Formula; Symmetry; Functional; Highest polar longitudinal frequency [cm-1]
MgCrF₆ (magnesium chromium fluoride); R3̄; PBEsol+U; 711